Simulation summary

the reaction CO* → C* + O* on Al/Ni-terminated NiAl(110) precovered with 8.5 CO per nm², 0.94 nm² cell by optB88-vdW//rev-vdW-DF2 (remark: the same calculation in rev-vdW-DF2 missed its lab check on clean surfaces' barriers; the surface itself rearranges; the barrier may be too high, as the path starts above the reactants' lowest state; the saddle has no imaginary mode on a rigid slab; the saddle is mainly another motion than the bond's breaking) => reverse activation barrier from the separately adsorbed products 2.00 eV